When C on O's site in a stack of amorphous HfO₂ between TiN(001) electrodes with 5.2 more O per nm² (electrode termination layer at interface 1, bonded to 1 Hf and 1 Ti atoms, sheet density 8.6×10¹³/cm²) is calculated with DFT-r2SCAN (remark: one site in one model; the defect moves or rebonds away from this site; includes a wider rearrangement of the stack; only its sign was checked against measurements), the electron barrier shift (positive for an increase in effective work function) is -0.13 eV.

We ran DFT-PBEsol on N on O's site in a stack of monoclinic ZrO₂(010) between TiN(001) electrodes (3.4 Å from the electrode's outer plane at interface 1, in the monoclinic ZrO2, at a site bonded to 1 Ti + 2 Zr, 9.2×10¹³ per cm²) (remark: one site in one model; the defect moves or rebonds away from this site; another form of the defect shifts it differently; includes a wider rearrangement of the stack; the oxide holds a little charge at the Fermi level; only its sign was checked against measurements) and found that its electron barrier shift (positive for an increase in effective work function) is 0.29 eV.